Calculated properties

compound; symmetry; case; method; result
Rb2BeF4 (rubidium fluoroberyllate); Pnma, orthorhombic; (010)-oriented surface, terminated by F over Rb2BeF2; r2SCAN; out-of-plane displacement of outer fluorine atoms (positive away from the slab centre) -0.12 Å
Lu0.75Sc0.25VO4; I41/amd, tetragonal; random alloy; HSE06; "calculated band gap including spin-orbit coupling 4.38 eV; calculated band gap bowing parameter 0.10 eV"
C4H3KN2O4; C2/c, monoclinic; (001)-oriented surface, terminated by O over K, from the bulk band edges; HSE06; E_vac − E_CBM 2.2 eV
As1 Se2; C2/m, monoclinic; (31-2)-oriented surface, terminated by Se over Se and Se, from the bulk band edges; r²SCAN+rVV10; VBM depth below vacuum 5.0 eV